According to RPBE//rev-vdW-DF2, Mo(C6H6)(CO) adsorbed on O-precovered Mo(110) with 8.0 O atoms per nm² (1.12 nm² cell) (remark: the same calculation in rev-vdW-DF2 missed its lab check on clean surfaces; the layer rearranges into a higher form than its reference, and a lower one may exist; close to its periodic image, so may depend on the cell's size; it binds differently on the clean surface) has a change in adsorption energy from the clean surface (positive if weaker) of 1.01 eV.
At the ωB97X-D3(BJ) level, gaseous Mo(iPrCp)H⁺ (quartet, cation of: hydrido(isopropylcyclopentadienyl)molybdenum) (remark: a ground state's spin is unsure) shows a zero-point energy of 4.779 eV.